## wurtzite AlN in P63mc, no. 186, substitutional Pt impurity at the Al site, charge -2, spin 1/2, about C1 symmetry, nucleus: Al with 4 N at 1.88 to 1.89 Å, 5.08 Å from the atom with the most spin
r2SCAN on HSE06 geometries results
quadrupole coupling eQVzz/h of ²⁷Al: 0.18 MHz
net spin on the atom (in its Voronoi cell): 0.004 electrons

## theta-Al2O3, substitutional Ga impurity at the Al site complexed with a substitutional Hf impurity at the Al site, charge 0, spin 1/2, on the Al site with 4 O at a mean 1.77 Å and the Al site with 6 O at a mean 1.93 Å, about C1 symmetry, nucleus: Al with 6 O at 1.83 to 2.00 Å, 3.06 Å from the atom with the most spin
HSE06 results
remark: this charge is never the stable one
quadrupole coupling eQVzz/h of ²⁷Al: -4.00 MHz
field-gradient asymmetry η: 0.53
net spin on the atom (in its Voronoi cell): 0.008 electrons
net s spin on the atom (in its PAW sphere): 0.005 electrons
net p spin on the atom (in its PAW sphere): 0.003 electrons
net d spin on the atom (in its PAW sphere): 0.001 electrons